formula	symmetry	theory	formation energy [eV/atom]
AlGaN3Sc	P3m1, No. 156	PW91	-1.02
KSnP	P63mc	DFT (PBEsol)	-0.37
CdSeTeZn	P3m1, No. 156	DFT-LDA	-0.41
Al2PSb	R3m, No. 160	DFT (PBEsol)	-0.26